First-principles data

An O atom (bonded to 2 In and 1 Zn; 2.82 Å from the defect) at an O vacancy holding two H (charge +2; as one H on metal and a hydroxyl; the missing O was bonded to 1 In, 1 Ga and 1 Zn; nearest metals Ga at 1.6 Å, Zn at 2.0 Å, Zn at 3.0 Å, In at 3.0 Å and In at 3.6 Å) in amorphous InGaZnO4 with a low mass density of 5.24 g cm⁻³ was studied in DFT (r2SCAN) (remark: such values missed their lab check; a learned potential made the glass; the sign means little, as η is near 1), where its ¹⁷O quadrupole coupling constant (C_Q) equals 5.59 MHz and its asymmetry ηQ of the quadrupole coupling tensor equals 0.93.